{"formula": "4H-carborundum", "sg": "#186", "case": "Pt_i, 4H polytype, neutral", "xc": "DFT-PBEsol", "remark": "from a small supercell, whose images affect the defect strongly", "minimum principal value of the onsite force-constant tensor Φ_ii of the platinum atom [eV/Å²]": 13.0, "on-site IFC of Pt (intermediate axis) [eV/Å²]": 30.7, "on-site IFC of Pt (stiffest axis) [eV/Å²]": 48.3}